DFT results

DFT-PBEsol predicts that a neutral Ge vacancy (site 4 of 6) in SnGe6 (P-1) (28-atom cell, Ge-rich) (remark: doubtful: a label or description may not fit the structure that was computed) has a formation energy E_f of 1.4 eV. PBEsol+DMFT predicts that P substituting for Te (next to 3 Cr and 1 Mn) in Cr3Mn3Te8 (R-3m) (1 in 16) has a largest persistent d-electron local moment in the paramagnet of 4.145 μB and a largest equal-time local magnetic moment of any d shell of 4.214 μB.